Calculated properties

Formula; Symmetry; Method; Remark; Result
Hf2Co4Ga3 intermetallic; #12; r2SCAN; -; "zz component of the Hf electric-field-gradient tensor in its principal axis system 14.1 ×10²¹ V/m²; asymmetry parameter η of the Hf EFG tensor 0.26; Hf NQCC (absolute value) 1152 MHz; highest nuclear quadrupole resonance frequency of hafnium 245 MHz"
NiPt(NH3)4(C2O4)2·4H2O; #23; r2SCAN+U+rVV10; -; average nickel spin moment with its induced spin polarisation included 2 μB
tantalum aluminum boride Ta3AlB4; #47; r2SCAN; -; "minimum B–B interatomic distance 1.81 Å; dNN(Ta–B) 2.36 Å; dNN(Al–B) 2.40 Å"
magnesium cobalt rhodium boride Mg2CoRh5B2; #127; r2SCAN; -; "dNN(Rh–B) 2.13 Å; dNN(Co–Rh) 2.56 Å; dNN(Mg–B) 2.60 Å"
Ce2BeSiC; #11; r2SCAN; -; on-site magnetic moment m_C -0.04 μB
NiGeSe; #29; r2SCAN; -; formation energy -0.30 eV/atom
Mg2Ni2AuZn5 intermetallic; #127; r2SCAN; -; "interband part of Im ε(ω) at a photon energy of 0.5 eV 85; interband part of Im ε(ω) at a photon energy of 0.75 eV 69; interband part of Im ε(ω) at a photon energy of 1 eV 42; interband part of Im ε(ω) at a photon energy of 1.25 eV 32; interband part of Im ε(ω) at a photon energy of 1.5 eV 24; interband part of Im ε(ω) at a photon energy of 2 eV 15"
thallium thorium fluoride Tl3ThF7; #8; r2SCAN; -; "DOS effective mass md* of the conduction band 1.8 m0; conduction band effective density of states Nc at 300 K 6.1e+19 per cm³; energy of the next conduction band above the lowest one 0.54 eV; hole mass 3.6 m0; hole density-of-states effective mass 6.7 m0; effective DOS Nv (T = 300 K) 4.4e+20 per cm³"
scandium silver antimonide ScAgSb2; #129; r2SCAN; -; "intensity reflection coefficient at 450 nm 54 %; intensity reflection coefficient at 550 nm 52 %; intensity reflection coefficient at 633 nm 53 %; intensity reflection coefficient at 650 nm 54 %"
TiTa2Fe3; P4/mmm; r2SCAN; -; "volume scaling exponent of the magnetic moment 3.36; K 178 GPa"
potassium hafnium tin telluride K2HfSnTe4; #10; r2SCAN+rVV10; -; Fermi-level density of states g(EF) in the presence of SOC 0.017 per eV per atom
GdAl; Cmcm; r2SCAN; -; DOS(EF) 0.38 per eV per atom
mercury molybdenum sulfide HgMo6S8; #148; r2SCAN; metallic, and in good metals electrons carry most of the heat; "Pugh's ratio B/G 2.65; longitudinal acoustic velocity 4.16 km/s; transverse sound velocity 2.08 km/s; Debye velocity 2.34 km/s; Debye temperature TD 262 K; κ_min 0.66 W m⁻¹ K⁻¹"
Ag6SeF5; C2/m; r2SCAN; -; "real dielectric function ε1(633 nm) 3.8; imaginary part of the relative permittivity at 633 nm 2.8"
KTl2Zn2F7; I4/mmm; r2SCAN; -; "ab-plane hole mass 1.3 m0; hole effective mass along the c axis 41 m0"
lanthanum silver tin telluride LaAgSn2Te4; #10; r2SCAN+rVV10; -; "Pugh's ratio B/G 2.42; longitudinal acoustic velocity 3.38 km/s; transverse sound velocity 1.75 km/s; Debye velocity 1.96 km/s; Debye temperature TD 184 K; κ_min 0.38 W m⁻¹ K⁻¹"